According to r2SCAN, Sn6SSeTe4 (Cm) (remark: doubtful: the gap is so narrow that the bands may be inverted) has a hole mass (harmonic mean over directions) of 0.108 m_e.

At the PBEsol level, InAl₅P₆ (C222, orthorhombic) shows a hole mass (harmonic mean over directions) of 0.358 m_e.

At the r²SCAN+D3(BJ) level, C₅H₄N₂O₂ (P2₁/m, monoclinic) (remark: doubtful) shows a hole mass (harmonic mean over directions) of 7.942 m_e.

At the MGGAC level, Cu₂In₂Se₂TeS (P1, triclinic) shows a hole mass (harmonic mean over directions) of 0.377 m_e.

According to LDA, HgGa₂S₂Se₂ (P1, triclinic) has a hole mass (harmonic mean over directions) of 0.317 m_e.

According to LMBJ, ScBiO4 (Cmmm) (at 4 GPa) has a hole mass (harmonic mean over directions) of 2.043 m_e.

According to PBEsol, ZnPbSeTe (P3m1) has a hole mass (harmonic mean over directions) of 0.345 m_e.

According to r²SCAN+D3(BJ), C₉H₃I₂NO₂S (C2/c, monoclinic) has a hole mass (harmonic mean over directions) of 3.887 m_e.

At the mTASK level, MgZrCoIn (F4̄3m, cubic) shows a hole mass (harmonic mean over directions) of 1.011 m_e.

At the HSE06 level, sodium tantalate (NaTaO₃) (Pm3̄m, cubic) (on the lattice of NaUO3) (remark: doubtful) shows a hole mass (harmonic mean over directions) of 1.691 m_e.

According to r2SCAN, potassium thiogallate (KGaS₂) (I4̄2d, tetragonal) has a hole mass (harmonic mean over directions) of 0.815 m_e.

According to r2SCAN, Ba₂ScBiPb₂O₉ (Cmmm, orthorhombic) has a hole mass (harmonic mean over directions) of 1.659 m_e.

According to TASK, ZrSSe (P63mc) (on the lattice of SnSSe) has a hole mass (harmonic mean over directions) of 0.463 m_e.

According to r²SCAN+D3(BJ), C₂₄H₂₀Si (P4̄2₁c, tetragonal) (-0.5% biaxial strain in the (110) plane) has a hole mass (harmonic mean over directions) of 2.646 m_e, an energy relative to the unstrained cell of 0.019 meV/atom and a mean in-plane stress, positive in tension of -0.066 GPa.

According to PBEsol, Cs2MgCdAg2S4 (C222) (remark: doubtful) has a hole mass (harmonic mean over directions) of 1.212 m_e.

At the rVV10 level, AlN (Fm-3m) (-0.75% uniaxial strain along [001]) shows a hole mass (harmonic mean over directions) of 0.627 m_e, an energy relative to the unstrained cell of 0.472 meV/atom and a uniaxial stress, positive in tension of -2.339 GPa.